First-principles data

1. InGaZnO4 (space group P2/m), Sn on Ga's site next to interstitial F, with its cations ordered, net spin 1 μB at charge +1 and 0 μB at charge 0: HISS (remark: from an extrapolated curve; such values missed their lab check) Franck–Condon energy E<sub>FC</sub> in final charge state +1, from the ground-state geometry of initial charge state 0 1.50 eV
2. amorphous ternary oxide containing indium and zinc in a mole ratio of 1 to 5, Zn atom (bonded to 5 O at 1.89 to 2.46 Å), no defects, quench #4: r2SCAN with semicore states (remark: such values missed their lab check; a learned potential made the glass) ⁶⁷Zn NQCC (C_Q) -20.4 MHz
3. gaseous Ir(acac)(C4H6), name: (acetylacetonato)(butadiene)iridium: G0W0@ωB97X-D3(BJ)//ωB97X-D3(BJ) (remark: not checked against measurements) vertical ionization energy from occupied level 7 (counted from the HOMO, degenerate levels as one) 12.0 eV, vertical ionization energy from occupied level 8 (counted from the HOMO, degenerate levels as one) 12.5 eV, vertical ionization energy from occupied level 9 (counted from the HOMO, degenerate levels as one) 12.9 eV, vertical ionization energy from occupied level 10 (counted from the HOMO, degenerate levels as one) 13.2 eV, vertical ionization energy from occupied level 11 (counted from the HOMO, degenerate levels as one) 13.3 eV, vertical ionization energy from occupied level 12 (counted from the HOMO, degenerate levels as one) 13.7 eV
4. monoclinic zirconia (space group P2<sub>1</sub>/c, No. 14), Ag substituting for Zr (AgZr), charge +2, spin 1/2, about C1 symmetry, nucleus: O with 1 Ag at 2.06 Å and 3 Zr at 2.19 to 2.38 Å, 2.72 Å from the atom with the most spin: r2SCAN on HSE06 geometries (remark: a lower, rearranged state exists) ¹⁷O quadrupolar coupling constant C<sub>Q</sub> -7.53 MHz, spin-up minus spin-down electron count in the atom's Voronoi cell 0.031 electrons
5. CCCH<sub>2</sub>CC(O)O adsorbed on the Ir(100) surface: optB88-vdW//rev-vdW-DF2 (remark: the same calculation in rev-vdW-DF2 missed its lab check) ΔE<sub>f</sub> (vs. CH<sub>4</sub>(g), H<sub>2</sub>O(g), H<sub>2</sub>(g)) 5.57 eV
6. hydroxylated α-cristobalite SiO<sub>2</sub>(101) (single silanols, 4.9 OH/nm²), reaction O-H* + ZrCp(NMe2)3 → O-Zr(NMe2)3* + CpH (first ligand exchange), in-plane supercell area of 1.63 nm²: transition-state theory on HSE06-D3(BJ)//r2SCAN+rVV10 with a ωB97M-V cluster correction (remark: r2SCAN+rVV10 missed its lab check on barriers; a barrierless path may exist; a higher saddle may lie on the way) log10 of the rate constant (s⁻¹) for reaction from the adsorbed state at 100 °C 1.0, log10 of the rate constant (s⁻¹) for reaction from the adsorbed state at 200 °C 3.6, log10 of the rate constant (s⁻¹) for reaction from the adsorbed state at 300 °C 5.4, log10 of the rate constant (s⁻¹) for reaction from the adsorbed state at 400 °C 6.6
7. magnesium aluminate spinel (space group Fd-3m, No. 227), Ru substituting for Mg (RuMg): DD-RSH-CAM d<sub>NN</sub>(Ru–O) at q = +4 1.73 Å, magnitude of the Ru displacement from its lattice site for defect charge +4 0.00 Å, d<sub>NN</sub>(Ru–O) at q = +3 1.79 Å, magnitude of the Ru displacement from its lattice site for defect charge +3 0.01 Å, d<sub>NN</sub>(Ru–O) at q = +2 1.87 Å, magnitude of the Ru displacement from its lattice site for defect charge +2 0.00 Å
8. non-crystalline In–Ga–Zn oxide with [In]:[Ga]:[Zn] = 1:3:2, O vacancy holding one H (charge 0; as H on metal; the missing O was bonded to 1 In and 2 Ga; nearest metals Ga at 1.7 Å, In at 2.2 Å, Ga at 2.8 Å, Ga at 2.8 Å and Ga at 3.3 Å): DFT-r2SCAN (remark: not checked against measurements; a learned potential made the glass; this form is never the stable one in HSE06) rms EPR linewidth ΔB<sub>rms</sub> (whole pattern, In, Ga and H hyperfine structure) 139.5 mT, standard deviation of the complete electron paramagnetic resonance line shape from hyperfine coupling to all indium, gallium and hydrogen nuclei but the single largest contributor 9.4 mT, normalized participation ratio of the spin density (~170-atom cell) 0.025
9. the reaction CH3OH* → CH3O* + H* on Rh(111) precovered with 1.3 hfac per nm², 1.57 nm² cell, hfac: hexafluoroacetylacetonate: optB88-vdW//rev-vdW-DF2 (remark: the same calculation in rev-vdW-DF2 missed its lab check on clean surfaces' barriers; the barrier may be too high, as the path starts above the reactants' lowest state; any barrier to entering the layer is left out) apparent activation barrier, referenced to the gas-phase reactant 0.10 eV
10. TS1 for H<sub>3</sub>PO<sub>4</sub> cleavage of the Si-O bond in Si(CH<sub>3</sub>)(OH)<sub>2</sub>-OSiH<sub>3</sub>, a cluster model of low-k organosilicate glass, in water, 2 further explicit waters, etchant at 1 mol/L, associative path; at this point: Si-O forms: B3LYP-D4/C-PCM interatomic distance r(Si-O) for the bond to the departing group 1.633 Å, imaginary frequency magnitude 118 cm-1, length of the partially formed Si-O bond 2.370 Å, bond angle between the attacking and departing groups 81 °
11. cyclo[CH(SiI3)CHCHCHCH] adsorbed on Co/Si-terminated CoSi2(110): r2SCAN+rVV10//rev-vdW-DF2 (remark: the same calculation in rev-vdW-DF2 missed its lab check on binding energies) harmonic Gibbs free energy of adsorption at 10 Pa and 200 °C -0.37 eV, harmonic Gibbs free energy of adsorption at 10 Pa and 300 °C -0.03 eV, harmonic Gibbs free energy of adsorption at 10 Pa and 400 °C 0.30 eV
12. amorphous ternary oxide containing indium and gallium in a mole ratio of 1 to 5, O atom (bonded to 3 Ga; 2.73 Å from the defect) at an O vacancy (charge +2; the missing O was bonded to 3 Ga; nearest metals Ga at 2.2 Å, Ga at 2.3 Å, Ga at 2.3 Å, Ga at 3.4 Å and In at 3.4 Å): HSE06 on r2SCAN geometries (remark: such values missed their lab check; a learned potential made the glass) ¹⁷O quadrupolar coupling constant C_Q 5.84 MHz
13. Ge(111), with one H on each top Ge atom, etch step (*Ge)SiH(OH)2 + H2O(g) → *GeH + SiH(OH)3(g) (H2O breaking the last Si-Ge back bond), 1.25 nm² cell: r2SCAN+rVV10 (remark: so low a frequency is only rough) transition-state imaginary frequency ν‡ (lower limit) 150 cm-1
14. amorphous ternary oxide containing gallium and zinc in a mole ratio of 5 to 1, O atom (neighbours Ga at 1.93 Å (which has 4 O), Ga at 1.95 Å (5 O), Ga at 1.95 Å (3 O), Zn at 2.37 Å (6 O); 2.67 Å from the defect) at an O vacancy (charge 0; the missing O was bonded to 3 Ga; nearest metals Ga at 1.5 Å, Ga at 1.6 Å, Ga at 2.8 Å, Ga at 3.1 Å and Ga at 3.7 Å): LAK with a full core hole on r2SCAN geometries (remark: such values missed their lab check; a learned potential made the glass) O K-edge XAS onset shift vs. the same atom in the defect-free structure 0.17 eV, O K-edge absorption centroid shift relative to the same atom without the defect -0.09 eV
15. α-In<sub>2</sub>Se<sub>3</sub>-structured In<sub>2</sub>S<sub>3</sub> bilayer, back to back with the fourfold sides outermost, AbBcA BaCcB → AbBcA CbAaC sliding, ε<sub>xx</sub> = ε<sub>yy</sub> = -2%, atomic planes listed from the bottom, A/B/C for anions and a/b/c for cations: rev-vdW-DF2 (remark: not checked against measurements; a layer's own planes slip at some shifts, so it may keep its form only by symmetry; this method probably binds layers somewhat too strongly; a change to the β form may be easier than sliding) sliding energy barrier 19.36 meV per unit cell, barrier height per unit area along the sliding path 1.538 meV Å⁻²
16. amorphous In-Ga-Zn oxide (In:Ga:Zn = 1:4:1), Zn atom (bonded to 5 O; 3.19 Å from the defect) at interstitial H (charge -1; as H on metal; nearest metals Ga at 1.7 Å, Ga at 1.8 Å, Ga at 2.7 Å, Ga at 2.9 Å and Zn at 3.2 Å): DFT-r2SCAN (remark: such values missed their lab check; a learned potential made the glass; usually not the lowest form at this charge) ⁶⁷Zn NQCC (C_Q) 16.0 MHz, quadrupolar asymmetry parameter η<sub>Q</sub> 0.75